DFT results

Within r2SCAN ΔSCF on r2SCAN+rVV10 geometries, a surface O atom (bonded to H and 2 Zr, and to Al of the adsorbate; 0.1 Å above the adsorbate-free surface's top heavy atom) beside the adsorbed product of the step O-H* + AlCl3 → O-AlCl2* + HCl on hydroxylated monoclinic ZrO2(001) surface (7.5 bridging OH/nm²) (coverage 0.93 per nm²) (remark: its lab check passed, but had no case like this; the product may have lower forms) is found to have a core-level O 1s binding energy (from the vacuum level of the adsorbate-free surface, calibrated to one measured line) of 537.16 eV, a core-level O 1s binding-energy shift (relative to the substrate's own line) of 2.14 eV, an initial-state part of the O 1s shift (relative to the substrate's own line) of 0.83 eV and a final-state (screening) part of the O 1s shift (relative to the substrate's own line) of 1.31 eV.